r²SCAN predicts that LiSiON [Pca21] has a modulus of elasticity in shear of 90.0 GPa, an elastic modulus of 213 GPa, a Poisson's ratio (μ) of 0.18, a crystal density of 2.76 g/cm³, a bulk modulus under hydrostatic loading of 110 GPa and a universal elastic anisotropy index of 0.31.